With DFT (r2SCAN), we obtain for SrInSn4 (space group Immm) a root-mean-square Fermi velocity of 8.71 10⁵ m/s, a plasma frequency along a of 5.22 eV, a plasma frequency along b of 3.28 eV and a plasma frequency along c of 5.68 eV.
With hybrid DFT (HSE06), we obtain for Co5V3TiScLi3Ge5 (space group No. 8) a calculated band gap of 1.35 eV.
With hybrid DFT (HSE06), we obtain for NdLaO2Te (space group No. 107) a volume of 21.8 Å³/atom.
With Boltzmann equation in PET-MAD, on a structure that the potential relaxed and DFT didn't, we obtain for Hf2SiN4 (space group No. 227) (temperature: 300) a share of the lattice thermal conductivity that is tunnelling between modes at 300 K by the Boltzmann equation in a learned potential of 2.09 %, a share of the heat-carrying phonons' scattering that is by four-phonon collisions at 300 K by the Boltzmann equation in a learned potential of 7.0 %, a free path beyond which half of the heat is carried at 300 K by the Boltzmann equation in a learned potential of 110.8 nm, a lattice thermal conductivity along a at 300 K by the Boltzmann equation in a learned potential of 24.32 W/(m K), a lattice thermal conductivity along b at 300 K by the Boltzmann equation in a learned potential of 24.32 W/(m K) and a lattice thermal conductivity along c at 300 K by the Boltzmann equation in a learned potential of 24.32 W/(m K).
Calculations on Mg7Sc3N2 (space group No. 166) with DFT (r2SCAN) yield a net moment of 0.00 μB/atom.
Calculations on Bi4Mg4CaBa(01-14) (space group No. 164) with DFT (r2SCAN) yield a surface energy of 0.53 J/m2.
With r²SCAN+rVV10, we obtain for ScSbSe3 (space group No. 62) an energy of formation of -1.13 eV/atom.
With perturbation theory (r²SCAN), we obtain for 2H-SiC (space group P63mc) (temperature: 300, bands: hse06, carriers: holes, doping: 19) an electronic permittivity, as AMSET was given it of 6.6.
Calculations on W2Nb3Ti3O16 (space group No. 5) with optB86b-vdW yield a density of 6.44 g/cm³ and a states at Fermi level of 0.64 per eV per atom.
With hybrid DFT (HSE06), we obtain for CaGa2O4 (calcium gallate) (space group No. 11) a calculated least direct gap of 5.21 eV and a calculated band gap with spin-orbit coupling of 5.08 eV.
Calculations on Re6La4O19 (space group No. 197) with DFT (r2SCAN) yield a density of 8.84 g/cm³, an energy above competing phases of -11 meV/atom, a cohesive energy of 6.43 eV/atom and a states at Fermi level of 0.09 per eV per atom.
With hybrid DFT (HSE06), we obtain for AlGaBaLiNaO2N2 (space group No. 10) a calculated band gap of 3.45 eV.